r²SCAN shifted to the HSE06 gap run on RbNa₂PbF₈ (P2/m) finished: onset of direct absorption at 1 per μm = 4.56 eV, calculated onset above band gap = 0.04 eV, onset of direct absorption at 10 per μm = 4.88 eV, direct absorption at 589 nm = 0.00 per μm, efficiency of an ideal solar cell 0.5 μm thick by direct absorption = 0.0 %
r²SCAN+rVV10 shifted to the HSE06 gap run on Rb₃KAu₆S₅ (P31m) finished: onset of direct absorption at 1 per μm = 3.21 eV, calculated onset above band gap = 0.28 eV, onset of direct absorption at 10 per μm = 3.83 eV, direct absorption at 589 nm = 0.00 per μm, efficiency of an ideal solar cell 0.5 μm thick by direct absorption = 2.9 %
r²SCAN+U+rVV10 shifted to the HSE06 gap run on NH₄Fe(HPO₃)₂ (P6₃mc) finished: onset of direct absorption at 1 per μm = 3.89 eV, calculated onset above band gap = 0.14 eV, onset of direct absorption at 10 per μm = 4.24 eV, direct absorption at 589 nm = 0.00 per μm, efficiency of an ideal solar cell 0.5 μm thick by direct absorption = 0.2 %
r²SCAN shifted to the HSE06 gap run on Tb₂O₂(CO₃) (Cmcm) (remark: 4f levels left out) finished: onset of direct absorption at 1 per μm = 6.45 eV, calculated onset above band gap = 0.50 eV, onset of direct absorption at 10 per μm = 7.19 eV, direct absorption at 589 nm = 0.00 per μm, efficiency of an ideal solar cell 0.5 μm thick by direct absorption = 0.0 %
r²SCAN+rVV10 shifted to the HSE06 gap run on C₆H₆N₉Na₃O₃ (sodium tricyanomelaminate trihydrate) (P6̄2c) finished: onset of direct absorption at 1 per μm = 5.10 eV, calculated onset above band gap = 0.01 eV, onset of direct absorption at 10 per μm = 5.10 eV, direct absorption at 589 nm = 0.00 per μm, efficiency of an ideal solar cell 0.5 μm thick by direct absorption = 0.0 %
r²SCAN shifted to the HSE06 gap run on CuAu-ordered GaAlN₂ (P4̄m2) finished: onset of direct absorption at 1 per μm = 4.19 eV, calculated onset above band gap = 0.02 eV, onset of direct absorption at 10 per μm = 5.01 eV, direct absorption at 589 nm = 0.00 per μm, efficiency of an ideal solar cell 0.5 μm thick by direct absorption = 0.0 %
r²SCAN shifted to the HSE06 gap run on LiMg4Os2H13 (P63/mmc) finished: onset of direct absorption at 1 per μm = 4.87 eV, calculated onset above band gap = 0.28 eV, onset of direct absorption at 10 per μm = 5.46 eV, direct absorption at 589 nm = 0.00 per μm, efficiency of an ideal solar cell 0.5 μm thick by direct absorption = 0.0 %
r²SCAN shifted to the HSE06 gap run on V₂Te₂O₉ (P2₁/c) finished: onset of direct absorption at 1 per μm = 3.32 eV, calculated onset above band gap = 0.08 eV, onset of direct absorption at 10 per μm = 3.56 eV, direct absorption at 589 nm = 0.00 per μm, efficiency of an ideal solar cell 0.5 μm thick by direct absorption = 2.1 %
r²SCAN shifted to the HSE06 gap run on Fr₃K(SeO₃)₂ (P3̄m1) finished: onset of direct absorption at 1 per μm = 5.43 eV, calculated onset above band gap = 0.05 eV, onset of direct absorption at 10 per μm = 5.50 eV, direct absorption at 589 nm = 0.00 per μm, efficiency of an ideal solar cell 0.5 μm thick by direct absorption = 0.0 %
r²SCAN+U shifted to the HSE06 gap run on CoFeCrO4 (Imma) finished: onset of direct absorption at 1 per μm = 2.91 eV, calculated onset above band gap = 0.24 eV, onset of direct absorption at 10 per μm = 3.26 eV, direct absorption at 589 nm = 0.00 per μm, efficiency of an ideal solar cell 0.5 μm thick by direct absorption = 5.2 %
r²SCAN shifted to the HSE06 gap run on LuRhO₃ (Pnma) finished: onset of direct absorption at 1 per μm = 2.95 eV, calculated onset above band gap = 0.17 eV, onset of direct absorption at 10 per μm = 3.22 eV, direct absorption at 589 nm = 0.00 per μm, efficiency of an ideal solar cell 0.5 μm thick by direct absorption = 5.0 %
r²SCAN shifted to the HSE06 gap run on K₃SmEr₂O₆ (C2/m) (remark: 4f levels left out) finished: onset of direct absorption at 1 per μm = 5.68 eV, calculated onset above band gap = 0.21 eV, onset of direct absorption at 10 per μm = 5.82 eV, direct absorption at 589 nm = 0.00 per μm, efficiency of an ideal solar cell 0.5 μm thick by direct absorption = 0.0 %
r²SCAN+rVV10 shifted to the HSE06 gap run on Sr₂InS₄ (P1̄) finished: onset of direct absorption at 1 per μm = 3.62 eV, calculated onset above band gap = 0.86 eV, onset of direct absorption at 10 per μm = 4.17 eV, direct absorption at 589 nm = 0.00 per μm, efficiency of an ideal solar cell 0.5 μm thick by direct absorption = 3.1 %
r²SCAN+rVV10 shifted to the HSE06 gap run on C₂H₃BF₄LiN (P2₁/c) finished: onset of direct absorption at 1 per μm = 8.90 eV, calculated onset above band gap = 0.03 eV, onset of direct absorption at 10 per μm = 8.97 eV, direct absorption at 589 nm = 0.00 per μm, efficiency of an ideal solar cell 0.5 μm thick by direct absorption = 0.0 %
r²SCAN shifted to the HSE06 gap run on SrPb2Br6·5H2O (C2/c) finished: onset of direct absorption at 1 per μm = 4.63 eV, calculated onset above band gap = 0.12 eV, onset of direct absorption at 10 per μm = 4.75 eV, direct absorption at 589 nm = 0.00 per μm, efficiency of an ideal solar cell 0.5 μm thick by direct absorption = 0.0 %
r²SCAN shifted to the HSE06 gap run on Cs₂SrAs₂O₇ (C2/c) finished: onset of direct absorption at 1 per μm = 6.28 eV, calculated onset above band gap = 0.48 eV, onset of direct absorption at 10 per μm = 6.92 eV, direct absorption at 589 nm = 0.00 per μm, efficiency of an ideal solar cell 0.5 μm thick by direct absorption = 0.0 %
r²SCAN+rVV10 shifted to the HSE06 gap run on C₁₁H₁₄Cl₃NO₃ (P2₁) finished: onset of direct absorption at 1 per μm = 5.49 eV, calculated onset above band gap = 0.09 eV, onset of direct absorption at 10 per μm = 6.01 eV, direct absorption at 589 nm = 0.00 per μm, efficiency of an ideal solar cell 0.5 μm thick by direct absorption = 0.0 %
r²SCAN+rVV10 shifted to the HSE06 gap run on C20H13Br2P (P-1) finished: onset of direct absorption at 1 per μm = 3.79 eV, calculated onset above band gap = 0.04 eV, onset of direct absorption at 10 per μm = 3.81 eV, direct absorption at 589 nm = 0.00 per μm, efficiency of an ideal solar cell 0.5 μm thick by direct absorption = 0.3 %
r²SCAN shifted to the HSE06 gap run on BiMoO₄F (P2₁/c) finished: onset of direct absorption at 1 per μm = 4.30 eV, calculated onset above band gap = 0.17 eV, onset of direct absorption at 10 per μm = 4.36 eV, direct absorption at 589 nm = 0.00 per μm, efficiency of an ideal solar cell 0.5 μm thick by direct absorption = 0.0 %
r²SCAN+rVV10 shifted to the HSE06 gap run on FrNa2SbS4 (I-42m) finished: onset of direct absorption at 1 per μm = 3.57 eV, calculated onset above band gap = 0.11 eV, onset of direct absorption at 10 per μm = 3.82 eV, direct absorption at 589 nm = 0.00 per μm, efficiency of an ideal solar cell 0.5 μm thick by direct absorption = 1.0 %
r²SCAN+rVV10 shifted to the HSE06 gap run on K₂SiS₃ (potassium metathiosilicate) (P1̄) finished: onset of direct absorption at 1 per μm = 4.45 eV, calculated onset above band gap = 0.52 eV, onset of direct absorption at 10 per μm = 5.01 eV, direct absorption at 589 nm = 0.00 per μm, efficiency of an ideal solar cell 0.5 μm thick by direct absorption = 0.0 %
r²SCAN+rVV10 shifted to the HSE06 gap run on C₁₇H₁₆Br₂N₂ (P2₁) finished: onset of direct absorption at 1 per μm = 4.31 eV, calculated onset above band gap = 0.01 eV, onset of direct absorption at 10 per μm = 4.87 eV, direct absorption at 589 nm = 0.00 per μm, efficiency of an ideal solar cell 0.5 μm thick by direct absorption = 0.0 %
r²SCAN shifted to the HSE06 gap + spin-orbit coupling run on CaBi₄Si₃O₁₃ (P6₃) finished: onset of direct absorption at 1 per μm = 4.14 eV, calculated onset above band gap = 0.13 eV, onset of direct absorption at 10 per μm = 4.40 eV, direct absorption at 589 nm = 0.00 per μm, efficiency of an ideal solar cell 0.5 μm thick by direct absorption = 0.0 %
r²SCAN shifted to the HSE06 gap run on BaSr(SeO₃)₂ (R3̄) finished: onset of direct absorption at 1 per μm = 5.95 eV, calculated onset above band gap = 0.29 eV, onset of direct absorption at 10 per μm = 5.99 eV, direct absorption at 589 nm = 0.00 per μm, efficiency of an ideal solar cell 0.5 μm thick by direct absorption = 0.0 %
r²SCAN shifted to the HSE06 gap run on Rb₂KTlF₄ (P2/m) finished: onset of direct absorption at 1 per μm = 5.35 eV, calculated onset above band gap = 0.13 eV, onset of direct absorption at 10 per μm = 5.41 eV, direct absorption at 589 nm = 0.00 per μm, efficiency of an ideal solar cell 0.5 μm thick by direct absorption = 0.0 %
r²SCAN+rVV10 shifted to the HSE06 gap run on CsCrP₂Se₂S₅ (C2) finished: onset of direct absorption at 1 per μm = 2.90 eV, calculated onset above band gap = 0.02 eV, onset of direct absorption at 10 per μm = 3.19 eV, direct absorption at 589 nm = 0.00 per μm, efficiency of an ideal solar cell 0.5 μm thick by direct absorption = 5.8 %
r²SCAN shifted to the HSE06 gap run on Li4PbGeO6 (C2) finished: onset of direct absorption at 1 per μm = 4.14 eV, calculated onset above band gap = 0.32 eV, onset of direct absorption at 10 per μm = 4.59 eV, direct absorption at 589 nm = 0.00 per μm, efficiency of an ideal solar cell 0.5 μm thick by direct absorption = 0.0 %
r²SCAN+rVV10 shifted to the HSE06 gap run on RbTl₅Br₆ (C2/m) finished: onset of direct absorption at 1 per μm = 3.29 eV, calculated onset above band gap = 0.05 eV, onset of direct absorption at 10 per μm = 3.94 eV, direct absorption at 589 nm = 0.00 per μm, efficiency of an ideal solar cell 0.5 μm thick by direct absorption = 2.3 %
r²SCAN+U shifted to the HSE06 gap run on AgCoPO₄ (P1̄) finished: onset of direct absorption at 1 per μm = 4.37 eV, calculated onset above band gap = 0.88 eV, onset of direct absorption at 10 per μm = 5.54 eV, direct absorption at 589 nm = 0.00 per μm, efficiency of an ideal solar cell 0.5 μm thick by direct absorption = 0.1 %
r²SCAN+rVV10 shifted to the HSE06 gap run on C₆H₇Br₂N (P2₁/c) finished: onset of direct absorption at 1 per μm = 3.67 eV, calculated onset above band gap = 0.01 eV, onset of direct absorption at 10 per μm = 3.72 eV, direct absorption at 589 nm = 0.00 per μm, efficiency of an ideal solar cell 0.5 μm thick by direct absorption = 0.6 %
r²SCAN+rVV10 shifted to the HSE06 gap run on Rb₃La₂DySe₆ (C2/m) (remark: 4f levels left out) finished: onset of direct absorption at 1 per μm = 3.34 eV, calculated onset above band gap = 0.44 eV, onset of direct absorption at 10 per μm = 3.47 eV, direct absorption at 589 nm = 0.00 per μm, efficiency of an ideal solar cell 0.5 μm thick by direct absorption = 1.8 %
r²SCAN shifted to the HSE06 gap run on CsRbCN₂ (Cm) finished: onset of direct absorption at 1 per μm = 4.43 eV, calculated onset above band gap = 0.48 eV, onset of direct absorption at 10 per μm = 4.97 eV, direct absorption at 589 nm = 0.00 per μm, efficiency of an ideal solar cell 0.5 μm thick by direct absorption = 0.0 %